Simulation summary

* Cs2USe2Br2 (I4/mmm): r2SCAN+rVV10 average electron effective mass 2.10 m_0
* ordered Na₁.₅Li₀.₅Te (No. 115): r2SCAN+rVV10 average electron effective mass 0.25 m_0
* K3Sc3HfS8 (R-3m): r2SCAN average electron effective mass 0.81 m_0
* At₂GeSc₂ (No. 166): r2SCAN+rVV10 average electron effective mass 0.49 m_0